[GGA-PBEsol] In3GaTe4 [Cmmm]: wavenumber of the lowest-lying optical phonon at the Brillouin zone centre (negative if imaginary) = 33.23 cm-1
[MACE-MPA-0 (machine-learned potential)] BaEuTi₂O₆ [I4̄2m]: formation energy from the elements = -3.2 eV atom⁻¹
[PBE+U] Mn₆InO₈ [R3̄m]: magnetic moment per atom = 1.8 μB per atom
[PET-OMat-S (machine-learned potential)] Co₂Ni₂Cu [R3m]: wavenumber of the lowest-lying optical phonon at the Brillouin zone centre (negative if imaginary) = 81.65 cm-1
[SevenNet-0+D3(BJ) (machine-learned potential)] aluminum niobate [P4̄m2]: formation energy from the elements = -2.6 eV atom⁻¹
[GGA-PBEsol] rock-salt magnesium selenide: Voigt–Reuss–Hill shear modulus = 44.36 GPa, Hill Young's modulus E_H = 108.4 GPa, elastic stiffness coefficient c11 = 127.2 GPa, elastic stiffness coefficient c12 = 33.96 GPa, elastic stiffness coefficient c44 = 42.91 GPa
[GGA-PBEsol] Ga2Te2ClI, sheet, +0.75% biaxial strain in its plane (remark: doubtful): CBM depth below vacuum = 4.4 eV
[r²SCAN] InAlN2 [Cm]: atomic volume = 13 Å³/atom